DFT-r2SCAN predicts that La2W2O9 in P-1 has a formation energy of -3.0 eV per atom. Experiment gives it a formation enthalpy of -3707 kJ/mol.
r²SCAN+rVV10, against HSE06's band edges gives Hg substituting for Al in AgCd$_2$AlTe$_4$ in I$\bar{4}$2m a donor ionization energy ΔE$_D$ from the conduction band edge of 1.73 eV, an acceptor level above the VBM of 0.13 eV and a min(E$_T$ − E$_V$, E$_C$ − E$_T$) for the deepest defect level of 0.13 eV.
DFT-r2SCAN predicts that CsZnAlF$_6$ in Pnma has a compression modulus of 51 GPa.
DFT-r2SCAN gives dilute-limit C incorporation in MgTa$_2$N$_3$ in P6$_3$/mcm a heat of solution of carbon on the nitrogen sublattice of -0.69 eV, a solution energy of C on the N site at saturation of 0.38 eV and a volume change per C atom substituting for N of 2.1 Å³.